We ran rev-vdW-DF2 on a sheet of WSSe in Pnnm (2 layers) and found that its harmonic mean of the directional hole effective masses is 1.192 m_e. We ran r2SCAN+D3(BJ) on TaMoS4 in Pmma and found that its volume is 18.7 Å^3/atom. We ran MS0 on a (1 1 0)-oriented surface of tantalum nitride TaN in I4₁md (17.4 Å thick film) and found that its EA is 2.61 eV. We ran SevenNet-0 (machine-learned potential) on Mn₄Fe₈CoNi intermetallic in C2 and found that its isotropic shear modulus μ (Hill approximation) is 75.40 GPa, its isotropic Young's modulus in the Voigt–Reuss–Hill (VRH) scheme is 195.5 GPa, its maximum phonon frequency at Γ (simulation cell) is 296.0 cm^-1, its ν_H is 0.296, its longitudinal sound speed in the polycrystalline material is 5.492 km s⁻¹ and its transverse wave speed c_T in a polycrystalline solid is 2.955 km s⁻¹. When a (1 1 0)-oriented surface of Ge₅Te₆ in C2/m (5.8 Å thick film) is calculated with r²SCAN (remark: doubtful: the cells may differ in a second way, such as a distortion that only some of them made, so their differences needn't come from the stated change), the work function φ is 4.84 eV. We ran MACE-MPA-0 (machine-learned potential) on a (1 1 0)-oriented surface of antifluorite Li₂S in Fm3̄m (4.0 Å thick film) and found that its surface formation energy is 0.51 J/m². We ran r²SCAN on FeCo₄Ni₂ intermetallic in Cm and found that its volume is 10.8 Å^3/atom. We ran PBEsol on a (0 0 1)-oriented surface of yttrium phosphide YP₅ in P2₁/m (15.5 Å thick film) and found that its surface formation energy is 1.49 J/m².